Within r2SCAN+rVV10, the reaction NH2* + butanal → N=C4H8* + H2O on amorphous Si3N4 with 4.3 NH2 and 4.3 NH per nm² (1.16 nm² cell) (remark: its edge-sharing tetrahedra may be unusually reactive; one patch of a glass that a learned potential made; the slab has a lower form) is found to have a length of the C-N bond created by the reaction, measured in the product of 1.27 angstrom and a length of the H-N bond created by the reaction, measured in the product of 1.01 angstrom.